formula & space group & functional & result \\
\hline
Ga4AsP3 & P-43m & DFT (r2SCAN) & V$_{zz}$(Ga) 0.38 ×10²¹ V/m²; EFG asymmetry parameter η at the Ga site 0.00; Ga NQCC (absolute value) 1.56 MHz; highest NQR transition frequency for Ga 0.782 MHz; V$_{zz}$(As) 0.00 ×10²¹ V/m²; V$_{zz}$(P) 0.55 ×10²¹ V/m² \\
Mg$_2$Au$_8$Sn & Immm, no. 71 & DFT (r2SCAN) & atomic volume 18 Å³ per atom \\
CaYCuTe2Se & Cmcm & r²SCAN+rVV10 & average atomic basin volume of calcium from Bader analysis 14.9 Å3; average atomic basin volume of yttrium from Bader analysis 15.4 Å3; average atomic basin volume of copper from Bader analysis 15.4 Å3; average atomic basin volume of tellurium from Bader analysis 39.6 Å3; average atomic basin volume of selenium from Bader analysis 30.6 Å3 \\
CsNaGa2I8 & R-3 & r²SCAN+rVV10 & formation energy -1.0 eV/atom \\
BaAg$_2$MgV$_2$O$_8$ & P$\bar{3}$, no. 147 & r²SCAN shifted to the HSE06 gap & E$_{onset}$ (direct absorption, α = 1/μm) 4.54 eV; theoretical absorption edge offset above E$_g$ 0.12 eV; E$_{onset}$ (direct absorption, α = 10/μm) 4.61 eV; 589 nm absorption coefficient due to k-conserving transitions 0.00 per μm; theoretical maximum power conversion efficiency of a 0.5 μm thick solar cell from direct absorption 0.0 % \\
ZrTaMoIr & F$\bar{4}$3m, no. 216 & DFT (r2SCAN) & B$_0$ 230 GPa \\
SrTcF$_6$ & R$\bar{3}$m, no. 166 & DFT (r2SCAN) & hole effective mass m$_h$* in the (001) plane 12 m₀; c-axis hole mass m$_h$,c 27 m₀ \\
BaCu(CO3)2 & P-1 & DFT (r2SCAN) & conduction-band effective mass at 8° from the a axis 5.8 m₀; electron effective mass m$_e$* at 18° from the (001) normal 38 m₀ \\
C14H16Cu2I2N2S & P-1 & r²SCAN+rVV10 & V$_{zz}$(S) -21.4 ×10²¹ V/m²; EFG asymmetry parameter η at the S site 0.67; S NQCC (absolute value) 35.9 MHz; highest NQR transition frequency for S 19.3 MHz \\
HfPd6Au & P4/mmm & DFT (r2SCAN) & shear modulus of elasticity 59.2 GPa; modulus of elasticity 160 GPa; Poisson's ratio (μ) 0.35; ρ 13.4 g/cm3; bulk modulus −V(∂P/∂V) 183 GPa; universal anisotropy index A^U 1.4 \\
CeMgCl$_6$ & C2/m, no. 12 & r²SCAN+rVV10 & 300 K effective density of valence-band states N$_V$ 2.2e+20 cm⁻³; valence-band separation E$_{v1}$ − E$_{v2}$ 0.14 eV \\
RbKHfS$_3$ & C2/c, no. 15 & r²SCAN+rVV10 & average atomic basin volume of rubidium from Bader analysis 31.0 Å3; average atomic basin volume of potassium from Bader analysis 21.4 Å3; average atomic basin volume of hafnium from Bader analysis 13.8 Å3; average atomic basin volume of sulfur from Bader analysis 37.0 Å3 \\